Calculated properties

According to revTPSS, Ti$_{4}$CN$_{2}$O [P2/m] (remark: doubtful: it includes the strain energy of another functional's geometry) has a heat of formation of -1.85 eV/atom.
According to rSCAN, A15 V$_{3}$Ge has a heat of formation of -0.38 eV/atom. Experimentally, it has a formation enthalpy of -141.2 kJ/mol, or -0.3659 eV/atom (cubic, 298 K).
According to DFT-LDA, MgLaCuP$_{2}$ [P3m1] has a heat of formation of -0.93 eV/atom.
According to rev-vdW-DF2, Zn$_{2}$CdHgS$_{4}$ [P$\bar{4}$2m] has a heat of formation of -0.69 eV/atom.
At the r2SCAN+SOC level, Au$_{2}$AgIn$_{2}$Sn [P$\bar{4}$m2] shows a heat of formation of -0.17 eV/atom.
At the r2SCAN meta-GGA level, Ta$_{2}$CoNi$_{3}$ [R$\bar{3}$m] shows a heat of formation of -0.19 eV/atom.
According to HSE06 hybrid DFT, Ga$_{2}$AlSb$_{3}$ [Pmm2] (remark: doubtful: it includes the strain energy of another functional's geometry) has a heat of formation of -0.26 eV/atom.
At the BEEF-vdW level, Ag2Na3H5 [C2/m] shows a heat of formation of 0.16 eV/atom.